First-principles data

BaNi6Cr6GeO18 (#148) was studied in r2SCAN, where its bulk modulus equals 171 GPa, its modulus of rigidity equals 98 GPa and its Young's modulus equals 247 GPa.